Computed values

Q: What does r²SCAN give for melilite-type CdSr2Ge2OS6?
A: The shear modulus (Hill average) is 18.92 GPa, the Young's modulus (Hill average) is 49.77 GPa, the elastic constant C11 is 74.74 GPa, the elastic constant C12 is 35.13 GPa, the elastic constant C13 is 25.86 GPa and the elastic constant C33 is 80.13 GPa.

Task: estimate the optB88-vdW result for neutral Al_{Ir} in Al3Ir2 in P-3m1, no. 164 (Al-rich limit, 45-atom supercell) (remark: doubtful: it includes the strain energy of another functional's geometry).
Answer: formation energy -1.09 eV

Task: estimate the PET-OMAD-S (machine-learned potential) result for neutral Vac_{Si} (site 1 of 5) in Si5C in P2/m, no. 10 (Si-rich limit, 24-atom supercell).
Answer: formation energy 1.73 eV

Q: What does rMS-RPBEl give for Bi_{Sn} (site 2 of 3) in Sn3Ge4Se2Te5 in Cm, no. 8 (on 1 of 9 sublattice sites) (remark: doubtful: it includes the strain energy of another functional's geometry)?
A: The substitution energy is 0.64 eV.

Q: What does HSE give for the KRbS (010) surface in Pnma, no. 62 (thickness t = 9.9 Å)?
A: The surface energy is 0.28 J/m2.

Task: estimate the GGA-PBEsol result for ordered AlAs0.5Sb0.5 in P3m1, no. 156.
Answer: elastic constant C13 31.36 GPa, elastic constant C33 126.8 GPa, elastic constant C44 25.48 GPa, Poisson's ratio (Hill average) 0.277, Vickers hardness (empirical estimate) 4.815 GPa and longitudinal speed of sound in a polycrystal 5.075 km/s

Task: estimate the CHGNet 0.3.0 (machine-learned potential) result for TaHfVO6 in P42nm, no. 102.
Answer: bulk modulus 195 GPa

Task: estimate the r2SCAN+SOC result for the (11-20) surface of ScHfN2 in R-3m (9.5 Å film) (remark: doubtful: it includes the strain energy of another functional's geometry).
Answer: surface energy 3.14 J/m2